{"compound": "HfW4O12", "space_group": "I4/mmm", "method": "r2SCAN+U", "largest atomic moment [μB]": 0.41, "magnetisation [T]": 0.00, "lead of parallel spins over the best other order [meV per magnetic atom]": -33}
{"compound": "YMn2B2", "space_group": "I4/mmm", "method": "DFT (r2SCAN)", "shear modulus [GPa]": 107, "Young's modulus [GPa]": 248}
{"compound": "MnRu3Si4", "space_group": "R3", "method": "DFT (r2SCAN)", "calculated band gap [eV]": 0.0}
{"compound": "Li3NbO3", "space_group": "C2/m", "method": "DFT (r2SCAN)", "formation energy [eV per atom]": -2.2}
{"compound": "LaBiPdS5", "space_group": "Pmc21", "method": "r2SCAN+rVV10", "volume [Å³ per atom]": 21}
{"compound": "Mn3Al", "space_group": "P63/mmc", "system": "(0001)-oriented surface", "method": "DFT (r2SCAN)", "work function [eV]": 4.4}
{"compound": "SiTeS4", "space_group": "C2/m", "method": "r2SCAN+rVV10", "formation energy [eV per atom]": -0.3}
{"compound": "ordered In0.25Ga0.75Sb", "space_group": "C2", "method": "r2SCAN+rVV10", "net magnetic moment [μB per atom]": 0.0}
{"compound": "SrCdInSb2", "space_group": "R-3m", "method": "r2SCAN+rVV10", "formation energy [eV per atom]": -0.6}
{"compound": "In3NbS6", "space_group": "P21/m", "method": "r2SCAN+rVV10", "formation energy [eV per atom]": -0.9}
{"compound": "ordered MnGa0.5Al0.5", "space_group": "I4/mmm", "method": "DFT (r2SCAN)", "volume [Å³ per atom]": 14}
{"compound": "PdAuIn2", "space_group": "Cmcm", "method": "r2SCAN+rVV10", "formation energy [eV per atom]": -0.4}